Calculated properties

IrP2O7 [P-1] by r2SCAN -> bulk over shear modulus 1.77, longitudinal sound speed 5.04 km/s, transverse sound speed 2.86 km/s, mean sound speed 3.18 km/s, Debye temperature 407 K, minimum lattice thermal conductivity 1.1 W/(m K)
Ca5VO6 [C2/m] by r²SCAN+U -> bulk over shear modulus 1.46, longitudinal sound speed 8.05 km/s, transverse sound speed 4.81 km/s, mean sound speed 5.33 km/s, Debye temperature 674 K, minimum lattice thermal conductivity 1.8 W/(m K)
AgGaSiS4 [I-4] by r2SCAN -> bulk over shear modulus 2.20, longitudinal sound speed 4.44 km/s, transverse sound speed 2.36 km/s, mean sound speed 2.64 km/s, Debye temperature 280 K, minimum lattice thermal conductivity 0.65 W/(m K)
Ag2Hf(PO4)2 [P-3] by r2SCAN -> bulk over shear modulus 4.05, longitudinal sound speed 4.30 km/s, transverse sound speed 1.85 km/s, mean sound speed 2.09 km/s, Debye temperature 258 K, minimum lattice thermal conductivity 0.76 W/(m K)